PET-MAD-S 1.6 (machine-learned potential) gives rhombohedral ordered InP0.75Sb0.25 (R3m, no. 160) a G_VRH of 26.35 GPa, a modulus of elasticity (Hill average) of 68.65 GPa, an elastic stiffness c11 of 96.56 GPa, an elastic stiffness c12 of 40.12 GPa, an elastic stiffness c13 of 34.49 GPa and an elastic stiffness c33 of 110.3 GPa.